First-principles data

Task: estimate the DFT-PBEsol result for the niobium tungsten carbide Nb3W3C5 in No. 8.
Answer: average distance between Nb and its 5 nearest neighbours 2.193 angstrom